Computed values

the reaction Ta(CH3)3Cl2(g) + Si2H6(g) → Ta(SiH3)(CH3)2Cl2(g) + SiH3CH3(g) was studied in ωB97M-V on a saddle from the learned potential OrbMol-v2 (remark: not checked against measurements; DFT didn't confirm this saddle), where its singlet TS electronic energy with respect to the isolated reactants equals 129.9 kJ/mol.

Within PW6B95-D3(BJ) on a saddle from the learned potential OrbMol-v2, the gas-phase abstraction Rh(cod)Cp + Br → Rh(cyclo[CH2CH2CHCHCH2CHCHCH])Cp + HBr (cod: 1,5-cyclooctadiene) (remark: not checked against measurements; DFT didn't confirm this saddle) is found to have a relative electronic energy of the doublet TS (separated reactants = 0) of -38.0 kJ/mol.

the gas-phase ligand exchange PtF6 + In(CH3)3 → Pt(CH3)F5 + In(CH3)2F was studied in PW6B95-D3(BJ) on a saddle from the learned potential OrbMol-v2 (remark: not checked against measurements; DFT didn't confirm this saddle; strong spin-orbit coupling is left out), where its electronic energy of the step 1 of 2 transition state on the triplet surface relative to separated reactants equals -316.0 kJ/mol.

Within PW6B95-D3(BJ) on a saddle from the learned potential OrbMol-v2, the gas-phase protolysis Pt(OH)Cl(CO)2 + H2O → Pt(OH)2(CO)2 + HCl (remark: not checked against measurements; DFT didn't confirm this saddle) is found to have a zero-point-exclusive TS energy relative to the reactants at infinite separation (S = 0 path, elementary step 1 of 2) of 62.1 kJ/mol and a zero-point-exclusive TS energy relative to the reactants at infinite separation (S = 0 path, elementary step 2 of 2) of 60.4 kJ/mol.

Within PW6B95-D3(BJ) on a saddle from the learned potential OrbMol-v2, the gas-phase reaction WH2Cl4 + H2 → WH3Cl3 + HCl (remark: not checked against measurements; DFT didn't confirm this saddle) is found to have a singlet TS electronic energy with respect to the isolated reactants of 71.0 kJ/mol.

the gas-phase abstraction Al(C2H5)3 + Cl → Al(CH3CH)(C2H5)2 + HCl was studied in r²SCAN-D4 on a saddle from the learned potential OrbMol-v2 (remark: not checked against measurements; DFT didn't confirm this saddle), where its relative electronic energy of the doublet TS (separated reactants = 0) equals -92.6 kJ/mol.

Within PW6B95-D3(BJ) on a saddle from the learned potential OrbMol-v2, the gas-phase protolysis Rh(NH2)3F3 + NH3 → Rh(NH2)4F2 + HF (remark: not checked against measurements; DFT didn't confirm this saddle; spin-contaminated) is found to have a relative electronic energy of the doublet TS (separated reactants = 0) of 81.4 kJ/mol.

the gas-phase protolysis WH2Cp2 + HBr → WH2CpBr + CpH was studied in ωB97M-V on a saddle from the learned potential OrbMol-v2 (remark: not checked against measurements; DFT didn't confirm this saddle), where its singlet TS electronic energy with respect to the isolated reactants equals 131.5 kJ/mol.